compound, space group, system, method, remark, result
monoclinic HfO₂, "P2₁/c, #14", "complex formed by a substitutional La impurity at the Hf site and Cu at an interstitial site (La(Hf)–Cuᵢ), charge -2, atom: Hf with 7 O at 2.12 to 2.29 Å and 1 Cu at 2.58 Å, 2.6 Å from the defect", HSE06 ΔSCF on r²SCAN geometries, "such values missed their lab check, which had only other elements; the frozen core may make Hf's shifts 10 to 20% too large", "E_B(Hf 4f) − E_B(Hf 4f, perfect crystal) -1.40 eV"
amorphous HfO₂/monolayer WS₂ stack, -, Hf atom (bonded to 5 O at 1.92 to 2.19 Å; 2.5 Å from the defect's centre; 6.7 Å into the amorphous HfO2 from the interface) at an O vacancy (charge +2; 5.2 Å into the amorphous HfO2 from the interface) in a stack, r²SCAN ΔSCF on HSE06+D3(BJ) geometries, atoms' shifts narrowly missed their lab check; one small model of the interface; includes a wider rearrangement of the stack; the frozen core made Hf's shifts 21% too large in test molecules, Hf 4f XPS peak shift toward higher binding energy from the average position inside the amorphous HfO₂ before the defect is introduced 0.74 eV
monoclinic HfO₂(001) slab supported on non-crystalline SiO₂, -, Hf atom (bonded to 6 O at 2.02 to 2.24 Å; 2.1 Å from the defect's centre; 4.0 Å into the monoclinic HfO2 from the interface) at an O vacancy (charge -1; spin moment 1 μB; 2.5 Å into the monoclinic HfO2 from the interface) in a stack, r²SCAN ΔSCF on HSE06 geometries, "atoms' shifts narrowly missed their lab check; one small model of the interface; the mean of any spin-split line; includes a move of the unpaired electrons, which photoemission may not show; the frozen core made Hf's shifts 21% too large in test molecules", Hf 4f core-level shift (CLS) referenced to the same atom in the defect-free cell -1.58 eV
amorphous HfO2 on amorphous Al2O3, -, Hf atom (bonded to 6 O at 2.00 to 2.23 Å; 2.7 Å from the defect's centre; 3.3 Å into the amorphous HfO2 from the interface) at an O vacancy (charge +2; 5.1 Å into the amorphous HfO2 from the interface) in a stack, r²SCAN ΔSCF on HSE06 geometries, atoms' shifts narrowly missed their lab check; one small model of the interface; includes a wider rearrangement of the stack; the frozen core made Hf's shifts 21% too large in test molecules, Hf 4f core-level shift (CLS) referenced to the same atom in the defect-free cell 0.28 eV
Mo(110)/m-HfO₂(010)/Mo(110) MIM structure with 5.6 added oxygen atoms per nm², -, Hf atom (bonded to 5 O at 1.99 to 2.41 Å and 1 Mo at 3.44 Å; 2.0 Å from the defect's centre; 2.6 Å into the monoclinic HfO2(010) from the electrode's outer plane) at an O vacancy (1.7 Å into the monoclinic HfO2(010) from the electrode's outer plane) in a stack, r²SCAN ΔSCF, "atoms' shifts narrowly missed their lab check; one small model of the interface; a final state screened by an electron from the metal, up to 1 eV under the poorly screened one; the shift's zero is unsure by a few tenths of an eV; the frozen core made Hf's shifts 21% too large in test molecules", Hf 4f core-level shift relative to the mean binding energy 3 to 5.5 Å from the metal in defect-free monoclinic HfO₂(010) -0.85 eV
o-phase Hf₀.₅Zr₀.₅O₂ with W(001) top and bottom electrodes, -, Hf atom (bonded to 5 O at 2.05 to 2.27 Å and 1 H at 2.22 Å; bonded to the added H; 2.0 Å into the orthorhombic Hf0.5Zr0.5O2 from the electrode's outer plane that the polarization points towards) at interstitial H (1.4 Å outside the electrode's outer plane that the polarization points towards) in a stack, LAK ΔSCF on r²SCAN geometries, "atoms' shifts narrowly missed their lab check; one small model of the interface; without the defect, a final state screened by an electron from the metal, up to 1 eV under the poorly screened one; a final state screened by an electron from the metal, up to 1 eV under the poorly screened one; the frozen core made Hf's shifts 21% too large in test molecules", Hf 4f core-level shift (CLS) referenced to the same atom in the defect-free cell 0.18 eV